{"formula": "gaseous BH2(vinyl)", "case": "name: vinylborane", "xc": "ωB97M-V//ωB97X-D3(BJ)", "change in the cation's energy on relaxing from the neutral's geometry [eV]": -0.89, "change in the anion's energy on relaxing from the neutral's geometry [eV]": -0.11}
{"formula": "gaseous ReO3H", "case": "name: hydridotrioxorhenium", "xc": "ωB97M-V//ωB97X-D3(BJ)", "change in the cation's energy on relaxing from the neutral's geometry (the cation is rearranged) [eV]": -2.82, "change in the anion's energy on relaxing from the neutral's geometry [eV]": -0.38}